DFT results

When triclinic C13H10N4O (P-1) is calculated with r2SCAN+rVV10, the electron DOS effective mass is 4.0 m_0, the NC (300 K) is 2e+20 cm⁻³, the energy separation between the two lowest conduction bands is 0.11 eV, the hole density-of-states effective mass is 18 m_0, the effective density of states in the valence band at 300 K is 1.9e+21 cm⁻³ and the energy separation between the two highest valence bands is 0.01 eV.

We ran r2SCAN on monoclinic Ba3 Ce1 N6 Th2 (C2/m) and found that its electron DOS effective mass is 1.1 m_0, its NC (300 K) is 2.8e+19 cm⁻³, its energy separation between the two lowest conduction bands is 0.61 eV, its valence-band hole effective mass is 0.70 m_0, its hole density-of-states effective mass is 2.2 m_0 and its effective density of states in the valence band at 300 K is 8.1e+19 cm⁻³.

When Fe10OF19 (Amm2) is calculated with r2SCAN+U, the electron DOS effective mass is 5.8 m_0, the NC (300 K) is 3.5e+20 cm⁻³, the gap to the next-higher conduction band in the same spin channel is 0.00 eV, the absolute energy difference between the majority- and minority-spin conduction band edges is 2.23 eV, the valence-band hole effective mass is 24 m_0 and the hole density-of-states effective mass is 8.0 m_0.

We ran r2SCAN on monoclinic F7 Rh1 Y1 (P2_1/c) and found that its electron DOS effective mass is 40 m_0, its NC (300 K) is 6.3e+21 cm⁻³, its gap to the next-higher conduction band in the same spin channel is 0.00 eV, its valence-band hole effective mass is 22 m_0, its hole density-of-states effective mass is 16 m_0 and its effective density of states in the valence band at 300 K is 1.7e+21 cm⁻³.

When tetragonal Br4 H1 K5 (I4/mmm) is calculated with r2SCAN+rVV10, the electron DOS effective mass is 0.44 m_0, the NC (300 K) is 7.4e+18 cm⁻³, the energy separation between the two lowest conduction bands is 0.53 eV, the valence-band hole effective mass is 9.7 m_0, the hole density-of-states effective mass is 10 m_0 and the effective density of states in the valence band at 300 K is 8e+20 cm⁻³.

When K2CrHf2Se6 (C2/m) is calculated with r2SCAN+rVV10, the electron DOS effective mass is 4.7 m_0, the NC (300 K) is 2.5e+20 cm⁻³, the gap to the next-higher conduction band in the same spin channel is 0.08 eV, the valence-band hole effective mass is 4.0 m_0, the hole density-of-states effective mass is 6.9 m_0 and the effective density of states in the valence band at 300 K is 4.5e+20 cm⁻³.

When inverse perovskite Ba3SiO is calculated with r2SCAN+rVV10, the electron DOS effective mass is 0.51 m_0, the NC (300 K) is 9.2e+18 cm⁻³, the energy separation between the two lowest conduction bands is 0.10 eV, the valence-band hole effective mass is 0.69 m_0, the hole density-of-states effective mass is 2.1 m_0 and the effective density of states in the valence band at 300 K is 7.9e+19 cm⁻³.

When orthorhombic Ce2 Ga1 Li1 S5 (Cmc2_1) is calculated with r2SCAN, the electron DOS effective mass is 0.80 m_0, the NC (300 K) is 1.8e+19 cm⁻³, the gap to the next-higher conduction band in the same spin channel is 0.20 eV, the absolute energy difference between the majority- and minority-spin conduction band edges is 0.18 eV, the valence-band hole effective mass is 41 m_0 and the hole density-of-states effective mass is 13 m_0.

We ran r2SCAN on monoclinic As2 O8 Rb1 Ta1 (C2/m) and found that its electron DOS effective mass is 1.7 m_0, its NC (300 K) is 5.5e+19 cm⁻³, its energy separation between the two lowest conduction bands is 0.75 eV, its valence-band hole effective mass is 4.9 m_0, its hole density-of-states effective mass is 6.8 m_0 and its effective density of states in the valence band at 300 K is 4.5e+20 cm⁻³.

When Sr2La2MgMnO8 (Pmm2) is calculated with r2SCAN+U, the electron DOS effective mass is 12 m_0, the NC (300 K) is 1.1e+21 cm⁻³, the gap to the next-higher conduction band in the same spin channel is 0.28 eV, the valence-band hole effective mass is 4.1 m_0, the hole density-of-states effective mass is 6.0 m_0 and the effective density of states in the valence band at 300 K is 3.7e+20 cm⁻³.

We ran r2SCAN+rVV10 on orthorhombic Cs1 Hg1 Sm1 Te3 (Cmcm) and found that its electron DOS effective mass is 0.31 m_0, its NC (300 K) is 4.4e+18 cm⁻³, its energy separation between the two lowest conduction bands is 0.43 eV, its valence-band hole effective mass is 0.44 m_0, its hole density-of-states effective mass is 0.66 m_0 and its effective density of states in the valence band at 300 K is 1.3e+19 cm⁻³.

When triclinic C13H9ClO2 (P-1) is calculated with r2SCAN+rVV10, the electron DOS effective mass is 6.2 m_0, the NC (300 K) is 3.9e+20 cm⁻³, the energy separation between the two lowest conduction bands is 0.01 eV, the valence-band hole effective mass is 11 m_0, the hole density-of-states effective mass is 11 m_0 and the effective density of states in the valence band at 300 K is 8.6e+20 cm⁻³.